Computed values

Compound  Case  Functional  Remark  Segregation energy at the most stable site, relative to a substitutional site in bulk HfO₂ (negative = favorable segregation) [eV]
(110) twin boundary in monoclinic HfO₂ with La substituted on a Hf site  q = -1, areal solute density of 1 per 1.15 nm²  DD-PBE0  not checked against measurements; no finite-size charge correction  -0.79